{"formula": "Si (elemental silicon)", "sg": "#227", "case": "screw-oriented perfect dislocation, Burgers vector 1/2⟨110⟩, line along ⟨110⟩, core structure: shuffle set, in the middle of a six-membered ring, dipole array with cores 19 Å apart", "xc": "r²SCAN", "remark": "the same calculation in HSE06 missed its lab check", "energy of the highest occupied state above the bulk valence band maximum, for a bulk band gap of 0.77 eV [eV]": 0.24, "lowest unoccupied state above the bulk valence band maximum, for a bulk band gap of 0.77 eV [eV]": 0.45}
{"formula": "GaN (gallium mononitride)", "sg": "#186", "case": "sessile 1/6⟨20-23⟩ partial bounding an I1 basal stacking fault, Burgers vector 1/6⟨2-203⟩, line along ⟨11-20⟩, fault plane (0001), core structure: 5/7 ring, with every atom fourfold, dipole array with cores 16 Å apart", "xc": "dielectric-dependent r2SCAN hybrid on r2SCAN geometries", "remark": "the same calculation in HSE06 missed its lab check", "topmost filled level over both cores, measured from the top of the bulk valence band, at a bulk gap of 3.7 eV [eV]": 1.91, "E_LUMO − E_VBM(bulk), lowest over both cores (bulk Eg = 3.7 eV) [eV]": 3.29}
{"formula": "BAs (boron monoarsenide)", "sg": "#216", "case": "screw-oriented perfect dislocation, Burgers vector 1/2⟨110⟩, line along ⟨110⟩, core structure: glide set, reconstructed with a double period, dipole array with cores 17 Å apart", "xc": "dielectric-dependent r2SCAN hybrid on r2SCAN geometries", "remark": "the same calculation in HSE06 missed its lab check", "energy of the highest occupied state above the bulk valence band maximum, for a bulk band gap of 1.9 eV [eV]": 0.13, "lowest unoccupied state above the bulk valence band maximum, for a bulk band gap of 1.9 eV [eV]": 1.28}
{"formula": "AlP (aluminum monophosphide)", "sg": "#216", "case": "90° partial dislocation of Shockley type, Burgers vector 1/6⟨112⟩, line along ⟨110⟩, glide plane (111), core structure: glide set, with the double-period reconstruction, dipole array with cores 19 Å apart", "xc": "r²SCAN", "remark": "the same calculation in HSE06 missed its lab check", "topmost filled level over both cores, measured from the top of the bulk valence band, at a bulk gap of 1.92 eV [eV]": 1.11, "E_LUMO − E_VBM(bulk), lowest over both cores (bulk Eg = 1.92 eV) [eV]": 1.75}
{"formula": "BP (boron monophosphide)", "sg": "#216", "case": "intrinsic Frank partial, Burgers vector 1/3⟨111⟩, line along ⟨110⟩, fault plane (111), core structure: 5/7 ring, with every atom fourfold, dipole array with cores 13 Å apart", "xc": "r²SCAN", "remark": "the same calculation in HSE06 missed its lab check; the cell has little or no gap, so it may not be converged; bands overlap or are partly filled", "topmost filled level over both cores, measured from the top of the bulk valence band, at a bulk gap of 1.42 eV [eV]": 0.58, "E_LUMO − E_VBM(bulk), lowest over both cores (bulk Eg = 1.42 eV) [eV]": 0.56}
{"formula": "AlN (aluminium nitride)", "sg": "#186", "case": "pure edge threading dislocation with b = 1/3⟨11-20⟩, Burgers vector 1/3⟨11-20⟩, line along [0001], glide plane (1-100), core structure: 4 ring, dipole array with cores 18 Å apart", "xc": "HSE06 on r2SCAN geometries", "remark": "this method missed its lab check", "energy of the highest occupied state above the bulk valence band maximum, for a bulk band gap of 5.59 eV [eV]": 0.50, "lowest unoccupied state above the bulk valence band maximum, for a bulk band gap of 5.59 eV [eV]": 4.82}
{"formula": "SiC (carborundum)", "sg": "#186", "case": "30° 1/3⟨1-100⟩ partial dislocation on the basal plane, 4H polytype, Burgers vector 1/3⟨1-100⟩, line along ⟨11-20⟩, glide plane (0001), core structure: shuffle set, without the glide set's core column, dipole array with cores 17 Å apart", "xc": "HSE06 on r2SCAN geometries", "remark": "this method missed its lab check; the cell has little or no gap, so it may not be converged; bands overlap or are partly filled", "topmost filled level over both cores, measured from the top of the bulk valence band, at a bulk gap of 3.14 eV [eV]": 1.36, "E_LUMO − E_VBM(bulk), lowest over both cores (bulk Eg = 3.14 eV) [eV]": 1.65}
{"formula": "InN", "sg": "P63mc", "case": "threading edge (a-type) dislocation, Burgers vector 1/3⟨11-20⟩, line along [0001], glide plane (1-100), lowest core structure found, dipole array with cores 19 Å apart", "xc": "r²SCAN", "remark": "the same calculation in HSE06 missed its lab check; a filled level lies in the conduction band, which a lone core would probably empty", "energy of the highest occupied state above the bulk valence band maximum, for a bulk band gap of 0.08 eV [eV]": 0.62, "lowest unoccupied state above the bulk valence band maximum, for a bulk band gap of 0.08 eV [eV]": 0.75}